We ran ωB97M-V//r2SCAN+rVV10 on the reaction BuPO3H2 → O2P(OH)Bu* + H* (by O-H scission, opening one of the surface's Si-O bonds; BuPO3H2 = butylphosphonic acid) on amorphous SiO2 with 4.1 OH/nm² (1.45 nm² cell) (remark: r2SCAN+rVV10 missed its lab check on barriers; an unconfirmed saddle; one patch of a glass that a learned potential made; the slab has a lower form) and found that its ΔE‡ (from the adsorbed state) is 0.36 eV and its energy of the transition state with respect to the separated reactants is -1.22 eV.

When the reaction SiMe3(NMe2) → SiMe3* + NMe2* (dissociative adsorption) on adsorbate-free Si(100) reconstructed p(2×2) with buckled dimers (1.18 nm² cell) is calculated with RPBE//r2SCAN+rVV10 (remark: r2SCAN+rVV10 missed its lab check on barriers), the transition-state energy relative to the adsorbed state is 0.63 eV, the E_TS − E(separated reactants) is 0.44 eV and the activation energy of the reverse reaction is 1.66 eV.